DFT results

DFT-PBE gives a slab model of the (001) surface of In (thickness of about 7 Å, with substitution of the outermost In by Sn) (remark: doubtful) a work function of 3.81 eV.

MACE-MPA-0+D3(BJ) (machine-learned potential) gives Bi₄PO₄Cl (space group #12) a bulk modulus of 57 GPa.